With LDA, we obtain for Ge2CSi5 in I-4, No. 82 a volume of 17.3 Å³ per atom.
Calculations on Sn2GePb5 in Pm, No. 6 with PET-MAD-S 1.6 (machine-learned potential) yield a volume of 37.5 Å³ per atom.
Calculations on HfTa2Ge2Si4 in C222 with LDA (remark: doubtful: it includes the strain energy of another functional's geometry) yield a formation energy of -0.51 eV per atom.
With GGA-PBEsol, we obtain for LiNi2Au9 in P-3m1, No. 164 a lowest optical phonon at the zone centre (negative if imaginary) of 41.73 cm⁻¹.